Calculated properties

formula & space group & case & functional & remark & effective activation energy at 300 °C of diffusion by the Pt vacancy, formation plus migration [eV] & effective activation energy at 300 °C of diffusion by the Al antisite-vacancy pair, formation plus migration [eV] & effective activation energy at 300 °C of diffusion by the Pt antisite-vacancy pair, formation plus migration [eV] \\
\hline
Al$_{2}$Pt & Fm$\bar{3}$m & 0.2 at.% excess Al & r2SCAN + dilute-defect thermodynamics & this method missed its lab check on diffusion in compounds; a lower path may exist & 3.66 & 3.02 & 7.59 \\